Calculated properties

Formula & Symmetry & System & Functional & Remark & Isotropic ²⁹Si hyperfine coupling a [MHz] & Axial ²⁹Si hyperfine coupling b (A∥ = a + 2b) [MHz] \\
\hline
diamond cubic Si & Fd-3m & Au on Si's site next to In on Si's site, charge -1, spin 1/2, about Cs symmetry, nucleus: Si with 4 Si at 2.36 Å, 3.82 Å from the atom with the most spin, mean of 2 alike & PBEsol on HSE06 geometries & the isotropic part lacks core polarization & -20.6 & -3.50 \\
3C-silicon carbide & - & Ag dopant on a Si site, 3C polytype, charge 0, spin 3/2, about Td symmetry, nucleus: Si with 4 C at 1.89 Å, 4.36 Å from the atom with the most spin, mean of 6 alike & DFT-HSE06 & the isotropic part lacks core polarization & 0.50 & -0.12 \\